Computed values

orthorhombic intermetallic AgSn (space group Pmmn)
functional: revPBE
density of states within about 0.2 eV of the Fermi level: 0.390 states/eV per atom
mean Fermi velocity: 9.311 10⁵ m/s

tetragonal intermetallic SmPd₂Zn₂ (space group I4/mmm)
functional: r2SCAN meta-GGA
density of states within about 0.2 eV of the Fermi level: 0.981 states/eV per atom
spin polarisation near the Fermi level: 68.19 %
largest spin moment on one atom: 5.415 μB

tetragonal BaO₂SSn (space group P4/mmm)
functional: r2SCAN meta-GGA
remark: doubtful
density of states within about 0.2 eV of the Fermi level: 0.056 states/eV per atom

B2 RuAl (space group Pm-3m)
functional: GGA-PBE
density of states within about 0.2 eV of the Fermi level: 0.788 states/eV per atom

trigonal LaSc₂N₃ (lanthanum scandium nitride) (space group P3̄m1), using the YSc₂N₃ cell parameters
functional: GGA-PBEsol
remark: doubtful
density of states within about 0.2 eV of the Fermi level: 0.061 states/eV per atom

Pb2Zn2SeTe3 (space group Pmmm), on the lattice of Pb2Sn2SeTe3
functional: r2SCAN meta-GGA
density of states within about 0.2 eV of the Fermi level: 0.279 states/eV per atom

monoclinic C₃GeSi₄ (space group Cm), [100] axis strained uniaxially by -3%
functional: GGA-PBEsol
density of states within about 0.2 eV of the Fermi level: 0.139 states/eV per atom
uniaxial stress, positive in tension: -8.646 GPa

tetragonal SrCaRu₂O₆ (strontium calcium ruthenium oxide) (space group I4̄2m)
functional: GGA-PBEsol
density of states within about 0.2 eV of the Fermi level: 0.547 states/eV per atom
spin polarisation near the Fermi level: -30.97 %
largest spin moment on one atom: 1.206 μB

tetragonal intermetallic TiCuAl (space group I4mm), using the NiCuAl cell parameters
functional: GGA-PBE
density of states within about 0.2 eV of the Fermi level: 0.663 states/eV per atom
mean Fermi velocity: 3.010 10⁵ m/s

trigonal MoCrC₂ (molybdenum chromium carbide) (space group P3̄m1)
functional: PBE+SOC
density of states within about 0.2 eV of the Fermi level: 0.446 states/eV per atom
mean Fermi velocity: 2.924 10⁵ m/s

Mn5NiSnGe (space group Amm2), -0.5% uniaxial strain along [001]
functional: GGA-PBE
density of states within about 0.2 eV of the Fermi level: 0.837 states/eV per atom
spin polarisation near the Fermi level: 8.26 %
largest spin moment on one atom: 2.029 μB
energy relative to the unstrained cell: 0.223 meV/atom
uniaxial stress, positive in tension: -1.086 GPa

orthorhombic CdPbSeTe (space group Amm2), using the HgCdSeTe cell parameters
functional: GGA-PBEsol
density of states within about 0.2 eV of the Fermi level: 0.130 states/eV per atom

orthorhombic C₂InMgP₂ (space group Pmm2)
functional: rSCAN
remark: doubtful
density of states within about 0.2 eV of the Fermi level: 0.270 states/eV per atom

rhombohedral Pb₂ZrNbO₆ (lead zirconium niobium oxide) (space group R3m)
functional: GGA-PBEsol
density of states within about 0.2 eV of the Fermi level: 0.374 states/eV per atom
energy relative to the P4/mmm structure: -11.73 meV/atom

tetragonal Mg₃Na₂P₂S (space group P4/mmm)
functional: AM05
density of states within about 0.2 eV of the Fermi level: 0.195 states/eV per atom

orthorhombic titanium monosilicide (space group Cmmm), under biaxial strain of +0.8% in the (010) plane
functional: GGA-PBE
density of states within about 0.2 eV of the Fermi level: 0.548 states/eV per atom
energy relative to the unstrained cell: 0.825 meV/atom
mean in-plane stress, positive in tension: 1.419 GPa

orthorhombic NbTaSi₂ (niobium tantalum silicide) (space group Cmmm)
functional: GGA-PBEsol
remark: doubtful
density of states within about 0.2 eV of the Fermi level: 0.455 states/eV per atom

SSnTe, atomically thin sheet
functional: r²SCAN+D3(BJ)-ATM
density of states within about 0.2 eV of the Fermi level: 0.275 states/eV per atom
mean in-plane Young's modulus of the sheet: 32.84 N/m

δ-TiH2 (space group Fm-3m), -1.5% biaxial strain in the (110) plane
functional: GGA-PBEsol
density of states within about 0.2 eV of the Fermi level: 0.500 states/eV per atom
mean Fermi velocity: 1.979 10⁵ m/s
mean in-plane stress, positive in tension: -1.341 GPa

A15 vanadium-gallium
functional: r2SCAN meta-GGA
density of states within about 0.2 eV of the Fermi level: 1.719 states/eV per atom

Mg2PbSbBr3 (space group P4/mmm), at 1 GPa
functional: DFT-LDA
density of states within about 0.2 eV of the Fermi level: 0.138 states/eV per atom

orthorhombic TiTaSi₂ (titanium tantalum silicide) (space group Pmmm)
functional: DFT-LDA
density of states within about 0.2 eV of the Fermi level: 0.534 states/eV per atom
mean Fermi velocity: 5.303 10⁵ m/s
shear modulus (Hill average): 75.90 GPa
Young's modulus (Hill average): 198.4 GPa
Poisson's ratio (Hill average): 0.307
longitudinal speed of sound in a polycrystal: 5.791 km/s

Fe2CoPd5 (space group P4/mmm)
functional: GGA-PBE
remark: doubtful: the average over energy may be far from the value at the Fermi level itself, and can even change the other way
density of states within about 0.2 eV of the Fermi level: 0.668 states/eV per atom
spin polarisation near the Fermi level: -52.29 %

trigonal AsCu₃Li₃P (space group P3m1)
functional: GGA-PBE
density of states within about 0.2 eV of the Fermi level: 0.052 states/eV per atom